Computed values

elementary step NO* → N* + O* on the Si-terminated (011) facet of PtSi (indexed in the cell with b < a < c) | harmonic transition-state theory on RPBE//rev-vdW-DF2 | log10 of the forward rate constant in s⁻¹ at 200 °C: 8.3 | log10 of the forward rate constant in s⁻¹ at 300 °C: 9.1 | log10 of the forward rate constant in s⁻¹ at 400 °C: 9.8
decomposition of surface-bound BCl2 to surface-bound BCl and chlorine adatom on W(110) | harmonic transition-state theory on rev-vdW-DF2 (remark: this method missed its lab check on barriers) | log10 of the forward rate constant in s⁻¹ at 200 °C: 12.4 | log10 of the forward rate constant in s⁻¹ at 300 °C: 12.5 | log10 of the forward rate constant in s⁻¹ at 400 °C: 12.6 | common logarithm of the rate constant of the back reaction in s⁻¹ per site, at 300 °C and unit coverages: 1.8
the reaction Ta(NH3)F2* → Ta(NH2)(HF)F* on N-terminated ε-TaN(10-11) | harmonic transition-state theory on RPBE//rev-vdW-DF2 (remark: only an estimate, as no saddle converged; further bonds break past the saddle) | log10 of the forward rate constant in s⁻¹ at 200 °C: -10.2 | log10 of the forward rate constant in s⁻¹ at 300 °C: -6.2 | log10 of the forward rate constant in s⁻¹ at 400 °C: -3.3 | log10(k_rev/s⁻¹) at 300 °C: 2.8
MoOBr3(ads) → MoOBr2(ads) + Br(ads) on Si-terminated tetragonal MoSi2(112) | harmonic transition-state theory on rev-vdW-DF2 (remark: this method missed its lab check on barriers) | log10 of the forward rate constant in s⁻¹ at 200 °C: 9.5 | log10 of the forward rate constant in s⁻¹ at 300 °C: 10.0 | log10 of the forward rate constant in s⁻¹ at 400 °C: 10.3 | common logarithm of the rate constant of the back reaction in s⁻¹ per site, at 300 °C and unit coverages: 5.0
the reaction Rh(C2H4)(acac)* → Rh(acac)* + C2H4* on Rh(111), acac: acetylacetonate | harmonic transition-state theory on RPBE//rev-vdW-DF2 (remark: the saddle has no imaginary mode on a rigid slab) | log10 of the forward rate constant in s⁻¹ at 200 °C: 12.1 | log10 of the forward rate constant in s⁻¹ at 300 °C: 12.3 | log10 of the forward rate constant in s⁻¹ at 400 °C: 12.5 | common logarithm of the rate constant of the back reaction in s⁻¹ per site, at 300 °C and unit coverages: 10.3
reaction tmm* + O* → CH2C(CH)CH2* + OH* on Ru(10-15), tmm: trimethylenemethane | harmonic transition-state theory on RPBE//rev-vdW-DF2 | log10 of the forward rate constant in s⁻¹ at 200 °C, per site at unit coverages: -5.9 | log10 of the forward rate constant in s⁻¹ at 300 °C, per site at unit coverages: -2.5 | log10 of the forward rate constant in s⁻¹ at 400 °C, per site at unit coverages: -0.2 | common logarithm of the rate constant of the back reaction in s⁻¹ per site, at 300 °C and unit coverages: -1.3
decomposition of surface-bound CH2CCH2 to surface-bound CH2CCH and hydrogen adatom on Ir(111) | harmonic transition-state theory on RPBE//rev-vdW-DF2 | log10 of the forward rate constant in s⁻¹ at 200 °C: 8.9 | log10 of the forward rate constant in s⁻¹ at 300 °C: 9.6 | log10 of the forward rate constant in s⁻¹ at 400 °C: 10.1 | common logarithm of the rate constant of the back reaction in s⁻¹ per site, at 300 °C and unit coverages: 7.8 | reactive sticking coefficient at 300 °C (log10): 0.0
reaction Mo((CH3)3CN)2(HN(CH3)2)N* → Mo((CH3)3CN)2N* + HN(CH3)2* on Mo/N-terminated β-Mo2N(001) | harmonic transition-state theory on RPBE//rev-vdW-DF2 (remark: the program warned about an electronic state) | log10 of the forward rate constant in s⁻¹ at 200 °C: 8.1 | log10 of the forward rate constant in s⁻¹ at 300 °C: 8.8 | log10 of the forward rate constant in s⁻¹ at 400 °C: 9.3 | common logarithm of the rate constant of the back reaction in s⁻¹ per site, at 300 °C and unit coverages: 1.4
dissociation of adsorbed CH2OH into adsorbed CH2 and OH on the Si-terminated NbSi2(10-12) surface | harmonic transition-state theory on RPBE//rev-vdW-DF2 | log10 of the forward rate constant in s⁻¹ at 200 °C: 6.6 | log10 of the forward rate constant in s⁻¹ at 300 °C: 7.8 | log10 of the forward rate constant in s⁻¹ at 400 °C: 8.6 | common logarithm of the rate constant of the back reaction in s⁻¹ per site, at 300 °C and unit coverages: -4.9
NiI(a) → Ni(a) + I(a) dissociation step on the Si-terminated NiSi2(111) facet | harmonic transition-state theory on rev-vdW-DF2 (remark: this method missed its lab check on barriers) | log10 of the forward rate constant in s⁻¹ at 200 °C: 7.3 | log10 of the forward rate constant in s⁻¹ at 300 °C: 8.1 | log10 of the forward rate constant in s⁻¹ at 400 °C: 8.7 | common logarithm of the rate constant of the back reaction in s⁻¹ per site, at 300 °C and unit coverages: 8.8
dissociation of adsorbed SiH2OC(CF3)(CHC(CF3)(O)) into adsorbed SiHOC(CF3)(CHC(CF3)(O)) and an adsorbed H atom on the (111) surface of Cu | harmonic transition-state theory on rev-vdW-DF2 (remark: this method missed its lab check on barriers) | log10 of the forward rate constant in s⁻¹ at 200 °C: 9.1 | log10 of the forward rate constant in s⁻¹ at 300 °C: 9.7 | log10 of the forward rate constant in s⁻¹ at 400 °C: 10.1 | common logarithm of the rate constant of the back reaction in s⁻¹ per site, at 300 °C and unit coverages: 11.0
reaction Ti(NH3)Cp2* → Ti(NH3)(Cp)* + (Cp)* on N/Ti-terminated TiN(100) | harmonic transition-state theory on optB88-vdW//rev-vdW-DF2 (remark: the same calculation in rev-vdW-DF2 missed its lab check on barriers; DFT didn't follow the whole path) | log10 of the forward rate constant in s⁻¹ at 200 °C: 9.3 | log10 of the forward rate constant in s⁻¹ at 300 °C: 10.0 | log10 of the forward rate constant in s⁻¹ at 400 °C: 10.5 | common logarithm of the rate constant of the back reaction in s⁻¹ per site, at 300 °C and unit coverages: 8.5
decomposition of surface-bound Al(CH3)Cl2 to surface-bound Al(CH3)Cl and chlorine adatom on Ni(111) | harmonic transition-state theory on optB88-vdW//rev-vdW-DF2 (remark: the same calculation in rev-vdW-DF2 missed its lab check on barriers; a bond is so stretched that an adsorbate may be little more than its pieces) | log10 of the forward rate constant in s⁻¹ at 200 °C: 12.4 | log10 of the forward rate constant in s⁻¹ at 300 °C: 12.5 | log10 of the forward rate constant in s⁻¹ at 400 °C: 12.5
surface dissociation step OSiO* + * → SiO* + O* on Al/Rh-terminated RhAl(110) | harmonic transition-state theory on RPBE//rev-vdW-DF2 | log10 of the forward rate constant in s⁻¹ at 200 °C: -0.6 | log10 of the forward rate constant in s⁻¹ at 300 °C: 1.7 | log10 of the forward rate constant in s⁻¹ at 400 °C: 3.4 | common logarithm of the rate constant of the back reaction in s⁻¹ per site, at 300 °C and unit coverages: 7.3
CH3NH2_ad → CH2NH2_ad + H_ad on the (010) facet of ScSi terminated by both Sc and Si (axis lengths c < a < b) | harmonic transition-state theory on r2SCAN+rVV10//rev-vdW-DF2 (remark: the same calculation in rev-vdW-DF2 missed its lab check on barriers; the program warned about an electronic state) | log10 of the forward rate constant in s⁻¹ at 200 °C: 0.6 | log10 of the forward rate constant in s⁻¹ at 300 °C: 2.5 | log10 of the forward rate constant in s⁻¹ at 400 °C: 3.9
loss of one H atom from adsorbed CH3CH(CH3)CH3 to the surface, forming CH3CH(CH2)CH3* and H*, on Al-terminated RuAl(100) | harmonic transition-state theory on r2SCAN+rVV10//rev-vdW-DF2 (remark: the same calculation in rev-vdW-DF2 missed its lab check on barriers) | log10 of the forward rate constant in s⁻¹ at 200 °C: -2.6 | log10 of the forward rate constant in s⁻¹ at 300 °C: -0.1 | log10 of the forward rate constant in s⁻¹ at 400 °C: 1.6 | common logarithm of the rate constant of the back reaction in s⁻¹ per site, at 300 °C and unit coverages: 2.6 | reactive sticking coefficient at 300 °C (log10): -12.1
surface reaction HCHO(a) → CH2(a) + O(a) on the Si termination of CoSi2(111) in the presence of 16.1 preadsorbed Si atoms per nm², 1.12 nm² of surface per periodic cell | harmonic transition-state theory on r2SCAN+rVV10//rev-vdW-DF2 (remark: the same calculation in rev-vdW-DF2 missed its lab check on clean surfaces' barriers) | log10 of the forward rate constant in s⁻¹ at 200 °C: 0.8 | log10 of the forward rate constant in s⁻¹ at 300 °C: 3.1 | log10 of the forward rate constant in s⁻¹ at 400 °C: 4.7 | common logarithm of the rate constant of the back reaction in s⁻¹ per site, at 300 °C and unit coverages: 5.0 | reactive sticking coefficient at 300 °C (log10): -0.1
the reaction SiH3I* → SiH3* + I* on Ni/Si-terminated NiSi(111) | harmonic transition-state theory on optB88-vdW//rev-vdW-DF2 (remark: the same calculation in rev-vdW-DF2 missed its lab check on barriers; the saddle is mainly another motion than the bond's breaking) | log10 of the forward rate constant in s⁻¹ at 200 °C: 9.2 | log10 of the forward rate constant in s⁻¹ at 300 °C: 9.6 | log10 of the forward rate constant in s⁻¹ at 400 °C: 9.9 | common logarithm of the rate constant of the back reaction in s⁻¹ per site, at 300 °C and unit coverages: -2.2 | reactive sticking coefficient at 300 °C (log10): -1.2
reaction SiCl3(a) → SiCl2(a) + Cl(a) on IrSi(011), Si termination, b < a < c axis convention | harmonic transition-state theory on RPBE//rev-vdW-DF2 | log10 of the forward rate constant in s⁻¹ at 200 °C: 12.1 | log10 of the forward rate constant in s⁻¹ at 300 °C: 12.2 | log10 of the forward rate constant in s⁻¹ at 400 °C: 12.3 | common logarithm of the rate constant of the back reaction in s⁻¹ per site, at 300 °C and unit coverages: 5.5
scission of surface-bound Al(CH3)3 into surface-bound Al(CH3)2 and CH3 on Mo(110) predosed with F to 10.7 atoms/nm², 1.12 nm² of surface per periodic cell | harmonic transition-state theory on RPBE//rev-vdW-DF2 (remark: the layer rearranges into a higher form than its reference, and a lower one may exist; the layer has a lower arrangement that the search missed; the saddle has no imaginary mode on a rigid slab; may be too fast, as any rise to the separated fragments isn't counted) | log10 of the forward rate constant in s⁻¹ at 200 °C: 10.0 | log10 of the forward rate constant in s⁻¹ at 300 °C: 10.5 | log10 of the forward rate constant in s⁻¹ at 400 °C: 10.8
elementary step CH2CHCH* + O* → CHCHCH* + OH* on Co(0001) | harmonic transition-state theory on rev-vdW-DF2 (remark: this method missed its lab check on barriers) | log10 of the forward rate constant in s⁻¹ at 200 °C, per site at unit coverages: 2.6 | log10 of the forward rate constant in s⁻¹ at 300 °C, per site at unit coverages: 4.5 | log10 of the forward rate constant in s⁻¹ at 400 °C, per site at unit coverages: 5.8 | common logarithm of the rate constant of the back reaction in s⁻¹ per site, at 300 °C and unit coverages: 5.9
the reaction SiBrCl2* → SiBrCl* + Cl* on Si-terminated TaSi2(10-12) | harmonic transition-state theory on r2SCAN+rVV10//rev-vdW-DF2 (remark: the same calculation in rev-vdW-DF2 missed its lab check on barriers) | log10 of the forward rate constant in s⁻¹ at 200 °C: 11.6 | log10 of the forward rate constant in s⁻¹ at 300 °C: 11.7 | log10 of the forward rate constant in s⁻¹ at 400 °C: 11.9 | common logarithm of the rate constant of the back reaction in s⁻¹ per site, at 300 °C and unit coverages: 9.1
the reaction SiCl2CH3* → SiClCH3* + Cl* on Si-terminated Mo3Si(110) | harmonic transition-state theory on r2SCAN+rVV10//rev-vdW-DF2 (remark: the same calculation in rev-vdW-DF2 missed its lab check on barriers) | log10 of the forward rate constant in s⁻¹ at 200 °C: 9.5 | log10 of the forward rate constant in s⁻¹ at 300 °C: 10.1 | log10 of the forward rate constant in s⁻¹ at 400 °C: 10.5 | common logarithm of the rate constant of the back reaction in s⁻¹ per site, at 300 °C and unit coverages: 10.0
surface dissociation step Hf(NH)Cl* + * → Hf(NH)* + Cl* on Hf/N-terminated HfN(100) | harmonic transition-state theory on rev-vdW-DF2 (remark: this method missed its lab check on barriers; the program warned about an electronic state) | log10 of the forward rate constant in s⁻¹ at 200 °C: 2.4 | log10 of the forward rate constant in s⁻¹ at 300 °C: 4.2 | log10 of the forward rate constant in s⁻¹ at 400 °C: 5.5 | common logarithm of the rate constant of the back reaction in s⁻¹ per site, at 300 °C and unit coverages: 10.7